Compound  System  Functional  Remark  Result
bare Cu(111)  P atom (bonded to 3 Cl, and to Cu of the surface) of intact adsorbed PCl3, coverage 1.14 per nm²  r²SCAN ΔSCF on r²SCAN+rVV10 geometries  its lab check passed, but had no case like this; at best metastable, as a reacted form is lower  P 2p3/2 core-level binding energy (CLBE, Fermi-level reference, aligned to one measured peak) 132.39 eV
SiO$_{2}$/Si(001) (model 3)  added P atom (bonded to 3 Si at 2.24 to 2.30 Å; 0.8 Å into the Si from the interface) at a Si dangling bond (backed by three Si, a centre of the Pb family) with P in place of the Si (charge 0; 0.8 Å into the Si from the interface) in a stack  r²SCAN ΔSCF on HSE06 geometries  atoms' shifts narrowly missed their lab check; one small model of the interface  P 2p3/2 core-electron binding energy (CEBE) from the Si VBM, anchored to one measured line 128.52 eV
pseudomorphic In0.5Ga0.5As on InP(001)  mean line of the regular P atoms inside the InP in a stack  HSE06 ΔSCF  one small model of the interface; the alloy is an ordered stand-in  P 2p3/2 binding energy relative to the In$_{0.5}$Ga$_{0.5}$As VBM, calibrated to one measured peak 128.07 eV
bare InP(110) surface  surface P atom (bonded to 3 In, and to Hf of the adsorbate; 0.3 Å below the adsorbate-free surface's top heavy atom) beside the adsorbed product of the step HfCl4 → HfCl3* + Cl*, coverage 0.68 per nm²  r²SCAN ΔSCF on r²SCAN+rVV10 geometries  its lab check passed, but had no case like this; the product may have lower forms  BE(P 2p3/2) relative to E$_{vac}$ of the surface prior to adsorption (single-line experimental calibration) 133.63 eV; ΔBE(P 2p3/2) vs. the substrate peak 0.31 eV; P 2p3/2 core-level shift excluding final-state screening, relative to the same line of the substrate 0.02 eV; relaxation contribution to the P 2p3/2 chemical shift with respect to the substrate peak 0.29 eV
(0001)-oriented α-Al$_{2}$O$_{3}$ with its surface hydroxylated to 15.3 bridging OH per nm²  P atom (in F4P; bonded to 4 F, and to O of the surface) of reacted PF5 (split into F4HOP (with OH from the slab, with no bond to the surface) and F (on Al)), coverage 0.73 per nm²  r²SCAN ΔSCF on r²SCAN+rVV10 geometries  its lab check passed, but had no case like this; other products may be lower  BE(P 2p3/2) relative to E$_{vac}$ of the surface prior to adsorption (single-line experimental calibration) 141.28 eV
hydroxylated α-cristobalite SiO$_{2}$(101) (single silanols, 4.9 OH/nm²)  P atom (in a molecule with no bond to the surface; bonded to 3 O and C) of intact adsorbed BuPO3H2, coverage 0.61 per nm²  HSE06 ΔSCF on r²SCAN+rVV10 geometries  its lab check passed, but had no case like this  BE(P 2p3/2) relative to E$_{vac}$ of the surface prior to adsorption (single-line experimental calibration) 139.35 eV
bare RuAl(110) surface  P atom (bonded to 3 H, and to Ru of the surface) of intact adsorbed PH3, coverage 1.00 per nm²  RPBE ΔSCF on r²SCAN+rVV10 geometries  its lab check passed, but had no case like this; at best metastable, as a reacted form is lower  P 2p3/2 core-level binding energy (CLBE, Fermi-level reference, aligned to one measured peak) 130.58 eV
clean amorphous InGaZnO$_{4}$ surface  P atom (bonded to 3 H, and to Zn of the surface) of intact adsorbed PH3, coverage 0.86 per nm²  r²SCAN ΔSCF on r²SCAN+rVV10 geometries  its lab check passed, but had no case like this; one small patch, and a learned potential made the glass  BE(P 2p3/2) relative to E$_{vac}$ of the surface prior to adsorption (single-line experimental calibration) 137.95 eV
Ru(0001), with a quarter layer of O in hcp hollows (2×2)  P atom (in ClP; bonded to Cl, and to O and 2 Ru of the surface) of reacted PCl3 (split into ClP (on O and Ru) and 2 × Cl (on Ru)), coverage 0.99 per nm²  PBEsol ΔSCF on r²SCAN+rVV10 geometries  its lab check passed, but had no case like this; other products may be lower  P 2p3/2 core-level binding energy (CLBE, Fermi-level reference, aligned to one measured peak) 130.48 eV
amorphous HfO2 with 6.7 OH per nm²  P atom (bonded to 3 H, and to Hf of the surface) of intact adsorbed PH3, coverage 0.84 per nm²  r²SCAN ΔSCF on r²SCAN+rVV10 geometries  its lab check passed, but had no case like this; one small patch, and a learned potential made the glass  BE(P 2p3/2) relative to E$_{vac}$ of the surface prior to adsorption (single-line experimental calibration) 136.00 eV
gaseous tetrakis(trifluorophosphine)platinum (Pt(PF3)4)  P atom (bonded to 3 F and Pt; one of 4 alike), isolated molecule  PBEsol ΔSCF on r²SCAN+rVV10 geometries  its lab check passed, but lacked some of these elements  P 2p3/2 BE (vs. E$_{vac}$, one-point calibration to experiment) 140.93 eV; P 2p3/2 XPS peak shift in binding energy, referenced to P with 3 bonded H neighbours in PH$_{3}$ vapour 3.89 eV
gaseous triethylphosphine (PEt3)  P atom (bonded to 3 C), isolated molecule  HSE06 ΔSCF on r²SCAN+rVV10 geometries  -  P 2p3/2 BE (vs. E$_{vac}$, one-point calibration to experiment) 135.38 eV; P 2p3/2 XPS peak shift in binding energy, referenced to P with 3 bonded H neighbours in PH$_{3}$ vapour -1.66 eV
Ir(111) with a quarter monolayer of O adsorbed at fcc hollows in a (2×2) pattern  P atom (in Cl2P; bonded to 2 Cl, and to O and Ir of the surface) of reacted PCl3 (split into Cl2P (on Ir and O) and Cl (on Ir)), coverage 0.98 per nm²  RPBE ΔSCF on r²SCAN+rVV10 geometries  its lab check passed, but had no case like this; other products may be lower  P 2p3/2 core-level binding energy (CLBE, Fermi-level reference, aligned to one measured peak) 131.80 eV
gaseous trimethyl(trimethylphosphine)gold (AuMe3(PMe3))  P atom (bonded to 3 C and Au), isolated molecule  r²SCAN ΔSCF on r²SCAN+rVV10 geometries  its lab check passed, but lacked some of these elements  P 2p3/2 BE (vs. E$_{vac}$, one-point calibration to experiment) 136.85 eV; P 2p3/2 XPS peak shift in binding energy, referenced to P with 3 bonded H neighbours in PH$_{3}$ vapour -0.19 eV; initial-state P 2p3/2 chemical shift referenced to P bonded to 3 H atoms in the free PH$_{3}$ molecule 1.05 eV; final-state term of ΔBE(P 2p3/2) vs. gas-phase PH$_{3}$ (reference P bonded to 3 H) -1.24 eV
gaseous phosphorus pentafluoride (PF5)  P atom (bonded to 5 F), isolated molecule  HSE06 ΔSCF on r²SCAN+rVV10 geometries  -  P 2p3/2 BE (vs. E$_{vac}$, one-point calibration to experiment) 144.67 eV; P 2p3/2 XPS peak shift in binding energy, referenced to P with 3 bonded H neighbours in PH$_{3}$ vapour 7.63 eV
gaseous butylphosphonic acid (BuPO3H2)  P atom (bonded to 3 O and C), isolated molecule  PBEsol ΔSCF on r²SCAN+rVV10 geometries  -  P 2p3/2 BE (vs. E$_{vac}$, one-point calibration to experiment) 139.03 eV; P 2p3/2 XPS peak shift in binding energy, referenced to P with 3 bonded H neighbours in PH$_{3}$ vapour 1.99 eV